DFT results

In₃Ga₃P₂SbAs₃ [P1, no. 1] by HSE06 hybrid DFT (remark: doubtful: it includes the strain energy of another functional's geometry) -> energy of mixing from In3Ga3P2Sb4 and In3Ga3P2As4 in the C222 structure 8.894 meV/atom